| formula | symmetry | method | crystal density [g cm⁻³] | energy relative to competing phases [meV/atom] | atomization energy per atom [eV/atom] | DOS at E_F [per eV per atom] |
|---|---|---|---|---|---|---|
| NiScSe | P2/m | r2SCAN+rVV10 | 5.67 | 86 | 5.15 | 0.60 |
| monoclinic Y2AgIn2 | P21/m | r2SCAN meta-GGA | 6.70 | 22 | 3.72 | 0.57 |